Simulation summary

Calculations on the reaction SiHI2* → SiI2* + H* on Si-terminated tetragonal MoSi2(112) with rev-vdW-DF2 (remark: not checked against measurements; a pose with a barely broken bond is lower) yield a reaction energy (each species adsorbed separately) of -0.35 eV.
With DFT-r2SCAN, we obtain for an O vacancy in amorphous In-Ga-Zn oxide (In:Ga:Zn = 4:1:1) (174-atom sample no. 2) (remark: a learned potential made the glass; not checked against measurements; the RPA puts such levels lower in energy; corrected for the glass's own relaxation) a transition level below conduction band (+2/0, between each charge's most stable site) of -0.54 eV.